With PBEsol+DMFT, we obtain for hexagonal CoAl6Ge2 (space group P-6) (-1.5% uniaxial strain along [11-20]) a largest lasting moment of a d shell in the paramagnet of 0.055 μB, a largest instantaneous moment of a d shell of 1.305 μB and a mass enhancement of the quasiparticles of 1.057.

Calculations on rhombohedral FeNi2Au (space group R-3m) with optPBE-vdW yield an energy of formation of 0.11 eV per atom.